{"compound": "MgZnHf₂N₄", "space_group": "C2", "method": "RPA@r2SCAN", "energy of mixing from ZnHfN2 and MgHfN2 in the I-42d structure [meV/atom]": -1.387}